{"formula": "wurtzite GaN", "sg": "P63mc", "case": "Sc on Ga's site next to a vacancy of Ga, charge -1, spin 1, about Cs symmetry, nucleus: Ga with 4 N at 1.92 to 1.96 Å, 1.92 Å from the atom with the most spin, mean of 2 alike", "xc": "r2SCAN on HSE06 geometries", "nuclear quadrupole coupling constant (NQCC) of gallium-69 [MHz]": 12.8, "spin-up minus spin-down electron count in the atom's Voronoi cell [electrons]": -0.007}